Calculations on cubic GaPdLi2 in F-43m with r2SCAN meta-GGA yield an ωp of 7.60 eV, an RMS Fermi velocity of 9.42 ×10⁵ m/s and a ρ·λ of 8.26 ×10⁻¹⁶ Ω m². With r2SCAN+rVV10, we obtain for monoclinic IrMgCl6 in C2 an average volume per atom of 22.9 Å³/atom. With HSE06 hybrid DFT, we obtain for monoclinic ZrPdBaTe3 in P21/m a calculated band gap including spin-orbit coupling of 0.00 eV. In experiments on FeKBr3 (Pnma), the ordered moment is 3.7 μB (for Fe, neutron diffraction). Calculations on orthorhombic FeKBr3 in Pnma with HSE06 hybrid DFT yield a max abs(m) in Fe atomic spheres of 3.61 Bohr magnetons. Calculations on monoclinic PbSrRb2Cl6 in P21/c with r2SCAN+rVV10 yield a number of 4p electrons per rubidium atom in filled states of 6.0, an occupied Rb 4p band centre relative to the VBM of -8.92 eV, a number of 6s electrons per lead atom in filled states of 2.0, an occupied Pb 6s band centre relative to the VBM of -5.57 eV, a number of 6p electrons per lead atom in filled states of 1.2 and a number of 3p electrons per chlorine atom in filled states of 5.7. With r2SCAN shifted to the HSE06 gap, we obtain for CeLuCu2O2S2 in P4mm a RI (long-wavelength limit) of 2.48, an ε∞ of 6.14, a n(589 nm) of 2.62, a long-wavelength birefringence of 0.110, an optical anisotropy Δn (589 nm) of 0.144 and a lowest photon energy with direct absorption coefficient α_dir ≥ 1 μm⁻¹ of 2.34 eV. With r2SCAN meta-GGA, we obtain for rhombohedral GaNi3Ti4 in R-3m (remark: metallic, and in good metals electrons carry most of the heat) a bulk/shear modulus ratio of 4.34, a longitudinal elastic wave velocity (vl) of 5.57 km s⁻¹, a transverse sound velocity of 2.34 km s⁻¹, a vm of 2.65 km s⁻¹, a TD of 327 K and a κL,min of 0.98 W/(m·K). With r2SCAN meta-GGA, we obtain for rhombohedral CaScB2O6 in R-3 a main component Vzz of the EFG tensor at Ca of -1.67 ×10²¹ V/m², an EFG asymmetry parameter η at the Ca site of 0.00, an unsigned quadrupole coupling constant (QCC) of Ca of 1.65 MHz, a maximum calcium nuclear quadrupole resonance (NQR) frequency of 0.353 MHz, a main component Vzz of the EFG tensor at Sc of -1.60 ×10²¹ V/m² and an EFG asymmetry parameter η at the Sc site of 0.00.